DFT results

PBE run on tetragonal tantalum disilicide (TaSi₂) (space group #139), at the lattice parameters of ZrSi₂ finished: average DOS within approximately ±0.2 eV of the Fermi level = 0.296 states/eV per atom, mean Fermi velocity ⟨vF⟩ = 6.893 10⁵ m/s
PBE run on orthorhombic NbFeO₂Se₂ (space group #65), at the lattice parameters of AlNbO₂Se₂ (remark: doubtful) finished: average DOS within approximately ±0.2 eV of the Fermi level = 0.523 states/eV per atom
PBE+D3(BJ) run on Cu2Al3 (space group Immm), +1.6% uniaxial strain along [100], other dimensions held finished: average DOS within approximately ±0.2 eV of the Fermi level = 0.351 states/eV per atom
PBEsol run on monoclinic ReV₂NbZr₂ (space group #12), +3% isotropic strain within the (010) plane finished: average DOS within approximately ±0.2 eV of the Fermi level = 1.163 states/eV per atom, E(ε) − E(0) = 20.53 meV per atom, average of the two in-plane principal stresses (tension taken as positive) = 6.080 GPa